When a single O vacancy near where HfO2 meets the Ga-terminated (001) face of GaAs (1.1 Å into the amorphous HfO2 from interface 2, the lower cation-terminated (001) face of GaAs against HfO2, at a site bonded to 1 Ga + 2 Hf, Fermi level at the VBM of GaAs, against O2 molecules) is calculated with r2SCAN meta-GGA (remark: one site in one model; includes a wider rearrangement of the stack; the defect moves or rebonds away from this site; not converged with the cell's size; a lower structure may be missing; not checked against measurements), the formation energy (charge +2) is 1.75 eV.

We ran optB88-vdW//rev-vdW-DF2 on atomic H adsorbed on Al-terminated RuAl(100) precovered with 13.6 H per nm² (1.61 nm² cell) (remark: the same calculation in rev-vdW-DF2 missed its lab check on clean surfaces) and found that its formation energy (against H2(g)) is -0.30 eV.

When Cu on Si's site near the interface of pseudomorphic Si0.75Ge0.25 on Si(001) (2.0 Å into the Si from interface 1, at a site bonded to 4 Si, Fermi level at the VBM of Si0.75Ge0.25, against fcc Cu and Si) is calculated with HSE06 hybrid DFT (remark: one site in one model; a hybrid's energy for a metal is a doubtful reference; not checked against measurements), the formation energy (charge +1) is 2.80 eV, the formation energy (charge 0) is 2.70 eV, the formation energy (charge -1) is 2.94 eV, the formation energy (charge -2) is 3.62 eV and the formation energy (charge -3) is 4.70 eV.

We ran HSE06 hybrid DFT on interstitial H near the interface of Hf0.5Zr0.5O2/SiO2 on Si(001) (0.7 Å into the amorphous SiO2 from interface 2, the first interface of SiO2 with Hf0.5Zr0.5O2, bonded to 1 O at charge +1, bonded to 1 Hf + 1 Zr at charge -1, Fermi level at the VBM of Si, against H2 molecules) (remark: one site in one model; not checked against measurements) and found that its formation energy (charge +1) is -0.29 eV.

When Hf(MeCp)2 adsorbed on Hf/N-terminated HfN(100) is calculated with rev-vdW-DF2 (remark: this method missed its lab check), the formation energy (against Hf(s), CH4(g) and H2(g)) is 9.96 eV.

We ran HISS on an oxygen vacancy near the a-SiO2/β-Ga2O3(-201) interface (2.9 Å into the β-Ga2O3 from interface 1, at a site bonded to 4 Ga, Fermi level at the VBM of β-Ga2O3, against O2 molecules) (remark: one site in one model; not converged with the cell's size; not checked against measurements) and found that its formation energy (charge +2) is -2.38 eV and its formation energy (charge -2) is 13.89 eV.

We ran rev-vdW-DF2 on Al(C2H5)3Cl adsorbed on Al/Cu-terminated η2-CuAl(001) (axes b < c < a) (remark: this method missed its lab check) and found that its formation energy (against Al(s), CH4(g), HCl(g) and H2(g)) is 1.30 eV.

When an As vacancy near the interface of Al2O3 on an As-terminated In0.5Ga0.5As(001) surface (9.7 Å into the In0.5Ga0.5As from interface 1, the upper As-terminated (001) face of In0.5Ga0.5As against Al2O3, at a site bonded to 2 Ga + 2 In, Fermi level at the VBM of In0.5Ga0.5As, against grey As) is calculated with HSE06 hybrid DFT (remark: one site in one model; not checked against measurements), the formation energy (charge +3) is 2.67 eV, the formation energy (charge +2) is 2.69 eV, the formation energy (charge +1) is 2.12 eV, the formation energy (charge 0) is 2.87 eV and the formation energy (charge -2) is 4.67 eV.

When O vacancy near the amorphous HfO2/amorphous In2O3 interface (distance to interface 1 = 4.1 Å, in a-HfO2, Hf coordination number 4, EF − E_VBM(a-In2O3) = 0, μ from the O2 molecule) is calculated with r2SCAN meta-GGA (remark: one site in one model; not checked against measurements), the formation energy (charge 0) is 6.43 eV.

We ran r2SCAN meta-GGA on N on Si's site near the interface of SiO2 on Si(001) (1.5 Å into the Si from interface 2, at a site bonded to 2 O + 2 Si, Fermi level at the VBM of Si, against N2 molecules and Si) (remark: one site in one model; includes a wider rearrangement of the stack; its rebonding leaves an atom further out short of a bond; not checked against measurements) and found that its formation energy (charge +1) is 2.27 eV and its formation energy (charge 0) is 2.02 eV.

When SiH2Cl adsorbed on Si-terminated CoSi2(111) precovered with 1.3 iPr-amd per nm² (1.49 nm² cell, iPr-amd: N,N'-diisopropylacetamidinate) is calculated with RPBE//rev-vdW-DF2 (remark: the same calculation in rev-vdW-DF2 missed its lab check on clean surfaces), the formation energy (against SiH4(g), HCl(g) and H2(g)) is -0.34 eV.

When Zn_Hf point defect close to the interface of amorphous HfO2 on amorphous In3GaZn2O8 (in a-HfO2 at 1.7 Å from interface 2, site with 6 bonds to O, EF set at the a-In3GaZn2O8 valence-band edge, against hcp Zn and hcp Hf phases) is calculated with r2SCAN meta-GGA (remark: one site in one model; not converged with the cell's size; not checked against measurements), the formation energy (charge -2) is 10.62 eV.